Computed values

Ca$_{3}$NiPd [P2$_{1}$/m]
functional: r2SCAN
abs. cross section per particle volume (small sphere in water, 400–700 nm): 31 μm²/μm³
abs. cross section per particle volume (small sphere in water, 700–1350 nm): 5.9 μm²/μm³

Ru$_{3}$Al$_{2}$B$_{2}$ [Cmmm]
functional: r2SCAN
abs. cross section per particle volume (small sphere in water, 400–700 nm): 15 μm²/μm³
abs. cross section per particle volume (small sphere in water, 700–1350 nm): 7.1 μm²/μm³

Y$_{3}$TiBi$_{5}$ [P6$_{3}$/mcm]
functional: r2SCAN+rVV10
abs. cross section per particle volume (small sphere in water, 400–700 nm): 13 μm²/μm³
abs. cross section per particle volume (small sphere in water, 700–1350 nm): 4.1 μm²/μm³

C1b MnCoSb
functional: r2SCAN
abs. cross section per particle volume (small sphere in water, 400–700 nm): 12 μm²/μm³
abs. cross section per particle volume (small sphere in water, 700–1350 nm): 5.9 μm²/μm³